At the r2SCAN+rVV10 level, Nd$_4$O$_5$(O$_2$)$_2$ (C2/m, #12) shows a formation energy of -2.75 eV per atom.